Computed values

Task: estimate the PBEsol+DMFT result for La2IrRh2Hg (C2/m).
Answer: max. long-lived d moment (PM state) 0.058 μB and max. d-shell μ_inst 1.203 μB

Q: What does PBEsol+DMFT give for Pd2Co3 (P-6m2, hexagonal)?
A: The max. long-lived d moment (PM state) is 1.799 μB and the max. d-shell μ_inst is 1.983 μB.

Task: estimate the PBEsol+DMFT result for the point defect V_Nb⁰ (site 2 of 4) in Nb2CN (P3m1, trigonal) (32-atom supercell).
Answer: max. long-lived d moment (PM state) 0.104 μB and max. d-shell μ_inst 1.651 μB

Q: What does PBEsol+DMFT give for Mo3Se3I (R-3, rhombohedral)?
A: The max. long-lived d moment (PM state) is 0.179 μB and the max. d-shell μ_inst is 1.724 μB.

Q: What does PBEsol+DMFT give for FeGa3 (iron trigallide) (P42/mnm, tetragonal)?
A: The max. long-lived d moment (PM state) is 0.017 μB and the max. d-shell μ_inst is 1.639 μB.

Q: What does PBEsol+DMFT give for a neutral O vacancy (site 1 of 4) in FePO4 (P-1) (36-atom cell)?
A: The max. long-lived d moment (PM state) is 4.732 μB and the max. d-shell μ_inst is 4.756 μB.

Task: estimate the PBEsol+DMFT result for pyrite-type ruthenium oxide.
Answer: max. long-lived d moment (PM state) 0.528 μB and max. d-shell μ_inst 1.678 μB

Task: estimate the PBEsol+DMFT result for BaSrVO4 (Cmcm).
Answer: max. long-lived d moment (PM state) 0.727 μB, max. d-shell μ_inst 1.582 μB and quasiparticle mass enhancement 2.151